Task: estimate the DFT (r2SCAN) result for Cr2Nb5O4 (I4/mmm).
Answer: B$_{0}$ 239 GPa

Task: estimate the r2SCAN+rVV10 result for orthorhombic Ca$_{5}$Bi$_{6}$NiO$_{12}$Cl$_{6}$ (Amm2) (spin polarization neglected).
Answer: heat of formation -2.11 eV atom⁻¹

Task: estimate the the RPA on formation and cohesion (on r2SCAN's orbitals) result for tetragonal ScPt$_{4}$Al (I4/mmm).
Answer: random-phase-approximation (RPA) formation energy -1.10 eV atom⁻¹ and RPA cohesive energy 6.02 eV atom⁻¹

Task: estimate the r2SCAN+rVV10 result for orthorhombic GeV$_{2}$S$_{5}$ (C222).
Answer: highest magnetic moment on any atom 1.59 Bohr magnetons and μ$_{0M}$ 0.00 T

Task: estimate the DFT (r2SCAN) result for KLaNiN2 (Cmce).
Answer: mass per unit volume 4.70 g/cm³, energy relative to competing phases 120 meV per atom and cohesive energy 4.39 eV atom⁻¹

Task: estimate the DFT (r2SCAN) result for NiIn4C2 (P21).
Answer: mass per unit volume 4.73 g/cm³, energy relative to competing phases 80 meV per atom, cohesive energy 4.22 eV atom⁻¹ and electronic DOS g(E$_{F}$) 0.27 per eV per atom

Q: What does DFT (r2SCAN) give for a (114)-oriented surface of eta-Mn$_{3}$N$_{2}$?
A: The E$_{vac}$ − E$_{F}$ is 3.74 eV.

Task: estimate the DFT (PBEsol) result for monoclinic LuCoC (P2$_{1}$/c).
Answer: heat of formation -0.32 eV atom⁻¹

Q: What does r2SCAN+rVV10 give for Ta2Se5 (R-3m)?
A: The mean atomic volume is 22.3 Å³/atom.

Task: estimate the hybrid DFT (HSE06) result for cubic Ac$_{2}$Ge$_{3}$O$_{9}$ (I23).
Answer: calculated band gap 3.46 eV

Q: What does the learned potential PET-MAD, at its own relaxed structure and not DFT's give for orthorhombic Ag$_{2}$ZrS$_{3}$ (Cmc2$_{1}$)?
A: The MLIP-relaxed volume is 21.55 Å³/atom, the formation energy ΔE$_{f}$ with structures relaxed and evaluated by a machine-learned interatomic potential is -0.943 eV atom⁻¹ and the ML-potential decomposition energy (negative if stable, all structures relaxed with the same potential) is 15 meV per atom.

Task: estimate the HSE06+D3 result for monoclinic Bi$_{3}$SbTe$_{6}$ (C2/m).
Answer: heat of formation -0.23 eV atom⁻¹

Q: What does r2SCAN+rVV10 give for orthorhombic Zn$_{3}$ZrS$_{5}$ (Pmc2$_{1}$)?
A: The calculated direct band gap is 0.45 eV.

Q: What does r2SCAN+rVV10 give for monoclinic Zn$_{3}$O$_{2}$Se (P2$_{1}$)?
A: The heat of formation is -1.33 eV atom⁻¹.

Q: What does DFT (r2SCAN) give for monoclinic Ga$_{2}$B (P2)?
A: The heat of formation is 0.09 eV atom⁻¹.

Task: estimate the DFT (r2SCAN) result for tetragonal W$_{4}$Si$_{3}$ (P4/nmm).
Answer: heat of formation -0.20 eV atom⁻¹